crystal  system  theory  remark  result
Re_6 cluster on monolayer WS2  most stable cluster geometry obtained, surface reaction not included  r2SCAN+rVV10  this method missed its lab check; rests on an intact structure that is metastable against reacting with the surface  energy cost of dividing into two surface-bound clusters with 4 and 2 atoms 5.89 eV; energy cost of dividing into two surface-bound clusters with 3 and 3 atoms 6.46 eV
6-atom Mo cluster on bare β-Si3N4(0001)  most stable cluster geometry obtained, surface reaction not included  HSE06+D3(BJ)//r2SCAN+rVV10  the same calculation in r2SCAN+rVV10 missed its lab check; includes a change of depth between the clusters; the program warned about an electronic state; the surface is metastable, as it has a lower form; the flat form isn't level  energy cost of dividing into two surface-bound clusters with 4 and 2 atoms -1.21 eV
a 6-atom Sn cluster on α-cristobalite SiO2(101) with 2.4 OSiMe3 and 2.4 OH per nm²  lowest form found, unreacted with the surface  rev-vdW-DF2  the same calculation in r2SCAN+rVV10 missed its lab check; may include a change of the surface itself; includes a change of depth between the clusters  energy cost of dividing into two surface-bound clusters with 4 and 2 atoms 3.58 eV